monoclinic TaNbTiN3 [Cm] | DFT-r2SCAN | calculated VBM–CBM gap: 0.0 eV
orthorhombic Au3Mg5 [Cmmm] | DFT-HSE06 | calculated VBM–CBM gap: 0.0 eV
cubic WVSr2O6 [Fm-3m] | HISS (remark: not the ground state; doubtful: the cell isn't fully relaxed) | calculated VBM–CBM gap: 0.8 eV
monoclinic ZrLi2RbCsSe4 [P2] | DFT-HSE06 | calculated VBM–CBM gap: 3.4 eV